Computed values

r²SCAN on HSE06 geometries run on polar orthorhombic HfO₂ (space group Pca2₁), H–Sc defect pair (Hᵢ–Sc_{Hf}), charge -1, spin 1/2, about C1 symmetry, nucleus: Hf with 7 O at 2.04 to 2.26 Å, 2.6 Å from the atom with the most spin (remark: hardly checked against measurements for such a metal; this charge is never the stable one; the electron may be partly the host's own; the orbital term is left out, and may be large; the isotropic part lacks core polarization) finished: isotropic ¹⁷⁷Hf hyperfine coupling a = 10.4 MHz, axial ¹⁷⁷Hf hyperfine coupling b (A∥ = a + 2b) = 8.35 MHz